Calculated properties

[PBEsol] Mo in Im3̄m, Sc_Mo at the 71° mixed 1/2⟨111⟩ dislocation, Burgers vector 1/2⟨111⟩, line along ⟨111⟩, glide plane (110), one defect per 8.1 Å of line: nearest-neighbor distance of Sc at the dislocation core = 2.75 Å, Löwdin atomic charge of Sc at the dislocation core = 0.23 e, separation between the most favourable binding site and the centre of the dislocation core = 2.3 Å, excess Voronoi volume of its most stable site in the clean dislocation core = 12.4 %